DFT results

According to DFT (r2SCAN), InReO4 [I41/a] has an atomic volume of 17.5 Å3/atom.